Calculated properties

Ti4TaAl5 (P2/m), (110) surface, 7.7 Å film; r²SCAN+SOC; workfunction 3.8 eV
CoCuSn4(101) surface (No. 123), 14.4 Å film; OFR2; workfunction 4.3 eV
Na5CuO2S (P4/mmm), Mn substituting for Cu, 1 in 4; PBEsol; total spin moment per cell 4 Bohr magnetons; maximum local spin moment 3.730 Bohr magnetons
RbKNaSb (No. 216), neutral vacancy on the potassium sublattice (V_K), 32-atom cell; r2SCAN (remark: doubtful: the moment doesn't fit the electron count, so bands are partly filled on this k-mesh); total spin moment per cell 0.865 Bohr magnetons; maximum local spin moment 0.096 Bohr magnetons
AuInCr4S8 (No. 216), neutral indium on the chromium site (In_Cr), 28-atom cell; AM05; total spin moment per cell 20.96 Bohr magnetons; maximum local spin moment 3.059 Bohr magnetons
CrAl12, thin film exposing the (001) face, about 8 Å thick; PBEsol; workfunction 4.1 eV
W3GeSi5 (No. 107); PET-MAD-S 1.6 (machine-learned potential); wavenumber of the lowest-lying optical phonon at the Brillouin zone centre (negative if imaginary) 104.1 cm⁻¹
TaWS2Se2 (P3m1), neutral Ta vacancy, 24-atom cell; rev-vdW-DF2; DOS near E_F (about ±0.4 eV) 0.276 states/eV per atom